DFT results

We ran HSE06 on the (110) surface of Ti4Ru5Sn (P4/mmm) (8.7 Å film) and found that its density of electronic states g(E) within roughly 0.2 eV on either side of the Fermi level is 0.454 states/eV per atom.